Calculated properties

formula, symmetry, case, theory, maximum power factor divided by relaxation time at 300 K with a Seebeck coefficient magnitude of at least 100 μV/K [×10¹⁰ W/(m K² s)]
LaSiP3, "P2_1/c, monoclinic", electrons, HSE06 + SOC, 3.3